{"formula": "electron-induced ion-pair dissociation of gaseous SnCl3(NH2) into NH2⁺ and SnCl3⁻", "xc": "CCSD(T)//ωB97X-D3(BJ)", "remark": "not checked against measurements", "reaction threshold energy from thermochemistry at 0 K [eV]": 10.10}